Computed values

Crystal, Space group, System, Functional, Remark, Result
monoclinic Si6GeCSn4, C2, +2.4% isotropic strain within the (001) plane, PET-MAD-S 1.6 (machine-learned potential), without LO-TO splitting, highest phonon wavenumber at q = 0 (without LO–TO splitting) 569 1/cm
triclinic indium aluminum selenide InAlSe2, P-1, -, HSE06, -, formation enthalpy -0.8 eV per atom
orthorhombic titanium palladium silicide TiPdSi, Pnma, -, PET-OMAD-S (machine-learned potential), without LO-TO splitting, highest phonon wavenumber at q = 0 (without LO–TO splitting) 405 1/cm
CaAlGa3O7, P1, +2% uniaxial strain along [010], HSE06, -, mean atomic volume 13 Å³ per atom
rhombohedral Ga5PBi3Sb, R3m, -, N12, -, electronic DOS in a window of about ±0.2 eV centered on the Fermi energy 0.124 states/eV per atom
monoclinic cadmium mercury zinc sulfide CdHgZn2S4, Cm, -, r²SCAN, -, electron effective mass 0.15 mₑ
rhombohedral chromium aluminum hydride CrAlH6, R-3, -, HSE06, -, formation enthalpy 0.0 eV per atom
monoclinic lutetium yttrium tantalum oxide LuYTa2O8, P2, at the lattice parameters of LaYTa2O8, r²SCAN, -, lowest zone-centre optic mode frequency (negative when imaginary) 65.11 1/cm; mean high-frequency relative permittivity 4.279; directionally averaged long-wavelength refractive index 2.069
tetragonal Sr-Ca-La-Au compound SrCaLa2Au, P4/mmm, -, optB86b-vdW, -, electronic DOS in a window of about ±0.2 eV centered on the Fermi energy 1.653 states/eV per atom
trigonal Ge6SSe4Te, P3m1, -, HSE06, -, formation enthalpy -0.1 eV per atom
tetragonal W-Rh compound WRh3, I4/mmm, P = 5 GPa, r²SCAN, -, lowest zone-centre optic mode frequency (negative when imaginary) 123.9 1/cm
LaEuPo2, P4/mmm, +2.25% shear strain between [001] and [100], r²SCAN, -, net spin moment 1.8 μB/atom
tetragonal LuSi2TaO8, I-4m2, at the lattice parameters of LaSi2TaO8, B1WC, -, calculated lowest direct bandgap 4.643 eV
tetragonal Sc-Rh-Zn compound Sc3Rh2Zn, P4/mmm, -, MACE-MPA-0 (machine-learned potential), without LO-TO splitting, highest phonon wavenumber at q = 0 (without LO–TO splitting) 221 1/cm
orthorhombic Y-Mn-Sn compound YMn2Sn2, Fmmm, -, r²SCAN, -, lattice constant a 6.100 angstrom; lattice parameter b 6.098 angstrom; unit cell dimension c 12.11 angstrom; density 6.430 g/cm^3; mean nearest-neighbour distance 2.837 angstrom; Sn–neighbour distance averaged over the 5 closest atoms 2.723 angstrom
MgAg2In, Fm-3m, -, LDA, -, mean atomic volume 18 Å³ per atom
trigonal Ga4P2AsSb, P3m1, -, SG4, -, elastic constant C44 31.60 GPa; Poisson's ratio (Hill) 0.273; empirically estimated Vickers hardness 5.613 GPa; vL (polycrystal) 4.906 km/s; shear sound speed (polycrystalline) 2.742 km/s; Debye temperature ΘD from the average sound velocity 321.6 K
tetragonal Y-Ag-Zn-Al compound YAgZnAl2, I4mm, -, LDA, -, mean atomic volume 18 Å³ per atom
tetragonal yttrium lutetium vanadium oxide YLuV2O8, I-4m2, -, HSE06, -, calculated lowest direct bandgap 4.589 eV
tetragonal cesium palladium hydride Cs2PdH4, P42/mnm, +1.2% [001] uniaxial strain, optPBE-vdW, -, mean atomic volume 25 Å³ per atom
tetragonal barium hafnium zirconium oxide Ba2HfZrO6, P4/mmm, -, PET-OMat-S (machine-learned potential), -, average κL at 300 K 5.882 W/m-K; lattice thermal conductivity κ⊥ (normal to c) at 300 K 5.605 W/m-K; c-axis lattice thermal conductivity at 300 K 6.436 W/m-K; orientation-averaged phonon thermal conductivity at 300 K for isotopically pure material 5.908 W/m-K
orthorhombic Ti-W-Co compound TiW2Co, Imm2, -, HSE06, without LO-TO splitting, highest phonon wavenumber at q = 0 (without LO–TO splitting) 298 1/cm
tetragonal Lu-Sc-Ti-Co compound LuScTi4Co6, I4/mmm, -, LDA (VWN), -, electronic DOS in a window of about ±0.4 eV centered on the Fermi energy 1.095 states/eV per atom; highest spin moment of any atom 0.000 μ_B
tetragonal calcium zinc molybdenum oxide CaZnMo2O8, I-4, -, RPA@r²SCAN, doubtful: the cell and its end members may not have kept one structure, "energy of mixing ΔE_mix (reference states: CaMoO4 and ZnMoO4, both in space group I41/a) 28.28 meV atom⁻¹"